Computed values

[rev-vdW-DF2] BiI3-type vanadium(III) bromide, sheet, 1 layer: largest spin moment on one atom = 1.938 μB